Calculated properties

Crystal; Space group; Method; Remark; Result
PbGe2Br3Cl3; P1; optB86b-vdW; -; density 4.40 g/cm³
Si3AsP2Cl3; P31m; r2SCAN with spin-orbit coupling; -; band gap with spin-orbit coupling in r2SCAN 2.46 eV
K2Na(BF4)F2; I-42m; r2SCAN meta-GGA; -; calculated least direct gap 6.55 eV
LiCuAl2; P-3m1; r2SCAN, for the best-conducting or the mean polarisation; above a zero of ε1 at 1.69 eV that is too damped to count; energy of the lowest plasmon for the best-conducting or the mean polarisation 15.31 eV
CuCdAsSe4; I-4; HSE06 hybrid DFT; -; calculated band gap 1.16 eV
CaYAl4; F-43m; r2SCAN meta-GGA; -; "width of the hyperbolic range of photon energy 0.00 eV; chroma C* 7; lightness L* 82; redness a* -7; yellowness b* 1; least plasma energy over polarisations 4.38 eV"
KCa4As3; P4/mmm; r2SCAN+rVV10; -; net moment 0.00 μB per atom
RbBiS2; R-3m; r2SCAN+rVV10; -; "change of the mean refractive index with pressure 6.72 10⁻³ per GPa; largest stress-optic coefficient 46.3 per TPa; largest acousto-optic figure of merit for longitudinal sound 14.63 10⁻¹⁵ s³/kg; largest Brillouin figure n⁷p²/ρv 468.8 10⁻⁹ m² s/kg"
Ti2Tc3CoGe2; P-4m2; r2SCAN meta-GGA; -; energy of formation -0.41 eV per atom
Na2PdBr6; P-31m; r2SCAN+rVV10; -; calculated band gap 1.31 eV
Hf2N2Cl; P-3m1; r2SCAN+rVV10; -; "density 9.11 g/cm³; cohesive energy 6.68 eV/atom; states at Fermi level 0.459 per eV per atom"
RbCa2Nb3O10; P4/mmm; r2SCAN, averaged at 300 K; -; mean hole mass 3.48 mₑ